Simulation summary

compound & system & method & remark & result \\
\hline
the aqueous oxidation of the Si-H bond of SiH2(CH3)-H (a cluster model of hydrogen-rich SiC or SiCO) by peracetic acid & 3 further explicit waters, etchant at 1 mol/L, an alternative to the lowest path found, one-step oxidation & LC-ωPBE-D3(BJ)/SMD//B3LYP-D4 & this method missed its lab check & ΔG‡ at 25 °C (maximum rise in G from the reactants or any prior minimum) 162.1 kJ mol⁻¹ \\
elementary step *CH3CH(CH3)O → *CH3CHCH3 + *O on the Si/Ti-terminated (131) facet of TiSi2 (C54 structure, a < b < c) & - & rev-vdW-DF2 & - & C-O bond length in the transition state (breaking bond) 2.18 Å; absolute value of the transition-state imaginary frequency, frozen slab 95 1/cm; net Bader charge of the adsorbate at the transition state -1.23 e; zero-point energy correction to the forward activation energy -0.14 eV \\
MFM capacitor at V = 0 (film: Pca21 HfO2 (001), both electrodes: W (110)) & 8 cation planes thick, bcc W strained to fit the film, abrupt single-domain model, polarization counted from cubic fluorite, with 1/2 O added for each outermost cation at its top interface, polarized away from the top interface & LDA on r2SCAN+rVV10 geometries & not checked against measurements; includes any change in the interface's reconstruction & oxidation energy of the stoichiometric interface (relative to O2 at 0 K, uncorrected) -4.36 eV per O added \\
hydroxylated monoclinic HfO2(001), with 7.6 bridging OH per nm² & reaction O-H* + O-BCl2* → (O)2BCl* + HCl (later ligand exchange; following O-H* + BCl3 → O-BCl2* + HCl; the grafted B is bonded to two O of the surface), 1.06 nm² cell & rev-vdW-DF2//r2SCAN+rVV10 & not checked against measurements; the initial surface has a lower form & reaction energy ΔE with the products at infinite separation 1.18 eV; reaction energy to separated products at the most favourable site found 0.58 eV \\
the reaction Si3H8* → SiH3SiHSiH3* + H* on Si-terminated tetragonal MoSi2(112) precovered with 4.0 N(CH3)2 per nm² & 1.24 nm² cell & harmonic transition-state theory on RPBE//rev-vdW-DF2 & the reactant is unbound in this method, so this means little & log₁₀ of the forward rate constant kf (s⁻¹) at 200 °C -12.4; log₁₀ of the forward rate constant kf (s⁻¹) at 300 °C -8.2; log₁₀ of the forward rate constant kf (s⁻¹) at 400 °C -5.3 \\
rutile GeO2 (P42/mnm) containing 1.5×10²¹ cm⁻³ substitutional Sb on Ge sites (4.17% site fraction) & periodic neutral impurities, r2SCAN lattice of the undoped host, spin-orbit coupling neglected & LAK on r2SCAN geometries & not checked against measurements & free-electron count per dopant 1 \\
gaseous GeCl3(dmp) & name: trichloro(3-dimethylaminopropyl)germane & binary-encounter-Bethe (BEB) theory on G0W0 levels//ωB97X-D3(BJ) & not checked against measurements & electron-impact total ionization cross section (TICS) at 10 eV 0.0924 Å²; electron-impact total ionization cross section (TICS) at 12 eV 0.761 Å²; electron-impact total ionization cross section (TICS) at 15 eV 4.14 Å²; electron-impact total ionization cross section (TICS) at 20 eV 11.2 Å²; electron-impact total ionization cross section (TICS) at 30 eV 21.1 Å²; electron-impact total ionization cross section (TICS) at 50 eV 29.0 Å² \\
regular Si-Ge bond near the interface of SiO2 on Ge(001) & 0.2 Å into the amorphous SiO2 from interface 2, total charge 0, reaction: Si-Ge + HF → Si-F + H-Ge & r2SCAN & one path at one site in one model; an end point may not be fully relaxed; the path dips below its start; not checked against measurements & ΔE‡ (forward) 1.31 eV; ΔE_rxn -0.45 eV \\
amorphous Ga-Zn oxide (Ga:Zn = 1:1) & O atom (bonded to 3 Zn at 1.89 to 1.91 Å), defect-free, quenched sample 3 & r2SCAN & such values missed their lab check; a learned potential made the glass & ¹⁷O NMR quadrupolar coupling parameter C_Q 5.20 MHz; EFG asymmetry parameter η 0.50 \\
dissociation of CH3NH* into CH3N* and H* on the Si-terminated HfSi(210) surface (lattice parameters b < c < a) & - & harmonic transition-state theory on RPBE//rev-vdW-DF2 & - & log₁₀ of the forward rate constant kf (s⁻¹) at 200 °C 4.5; log₁₀ of the forward rate constant kf (s⁻¹) at 300 °C 6.0; log₁₀ of the forward rate constant kf (s⁻¹) at 400 °C 7.1; log10 of the backward rate constant in site⁻¹ s⁻¹ at 300 °C and unit coverages 0.9 \\
Cl_O-doped cubic SrTiO3 (Pm-3m) at 1.23% O-site occupancy (6.2×10^20 cm^-3) & periodic neutral impurities, r2SCAN lattice of the undoped host, spin-orbit coupling neglected & LAK on r2SCAN geometries & the same calculation in HSE06 missed its lab check; forms that distort the whole host were lower & computed change in Eg with doping (host-like valence edge to host-like conduction edge) 0.064 eV \\
amorphous mixed oxide of indium, gallium and zinc in the atomic proportions 2:3:1 & H atom (of a hydroxyl; nearest O at 0.971 and 2.47 Å; its O has Ga at 2.18 Å (which has 5 O), In at 2.21 Å (6 O), In at 2.45 Å (4 O)) at interstitial H (charge -1; as a hydroxyl; nearest metals Ga at 2.5 Å, In at 2.7 Å, Ga at 2.9 Å, In at 2.9 Å and Ga at 3.1 Å) & HSE06 on r2SCAN geometries & such values missed their lab check, which had only other elements; a learned potential made the glass; metals trap two of the electrons, and in HSE06 such forms are almost never as stable as charge +1 & ²H quadrupole coupling constant C_Q 0.293 MHz; EFG asymmetry parameter η 0.01 \\